Calculations on MgLu<sub>2</sub>RhO<sub>6</sub> in #148 with SevenNet-l3i5 (machine-learned potential) yield a bulk modulus of 116 GPa.